First-principles data

hexagonal CoMnSi (P6_3/mmc) by DFT (r2SCAN) => net spin moment 1.34 μB per atom
Ga2Mn2Se5, 2D slab, bilayer, one layer rotated by 180°, Se over deeper-lying Se by rVV10 => net spin moment 1.05 μB per atom
orthorhombic IrSrO3 (Cmcm) by vdW-DF-cx => net spin moment 0.04 μB per atom
tetragonal FeAlAgCuS4 (I-4), superlattice with 1/1 periodicity by N12-SX (remark: not the ground state) => net spin moment 0.62 μB per atom